Simulation summary

formula; space group; case; method; work function φ [eV]
orthorhombic intermetallic Nb2Pt3 (011) surface; No. 71; outermost layer Pt, subsurface Nb; DFT (r2SCAN); 4.86